Simulation summary

Crystal  Functional  Si-N distance (reacting bond in the first reactant) [Å]  Si-N Mayer bond order (reacting bond in the first reactant)  Hirshfeld charge on the Si in the first reactant [e]  H-N distance (reacting bond in the second reactant) [Å]  H-N Mayer bond order (reacting bond in the second reactant)
reaction of SiH3N(CH3)2 with (CH3)2NNH2 to form SiH3NHN(CH3)2 and HN(CH3)2 in the gas phase  ωB97X-D3(BJ)  1.72  1.11  0.34  1.01  0.99